Simulation summary

At the rev-vdW-DF2 level, ordered W0.25Mo0.75Te1.5S0.5 (Pm) shows an average distance between Te and its 3 nearest neighbours of 2.730 Å and an average distance between S and its 3 nearest neighbours of 2.431 Å.
At the hybrid DFT (HSE06) level, the SnGeSi4(010) surface (Cm) (H-capped slab of thickness 4.0 Å) shows an ionisation energy of 5.48 eV.
At the DFT (PBE) level, PtPdSi2 (Pmc21) shows an average volume per atom of 15.2 Å³/atom.
According to HSEsol, TiTaO4 (P21/c) has a magnetic moment per atom of 0.17 μB per atom.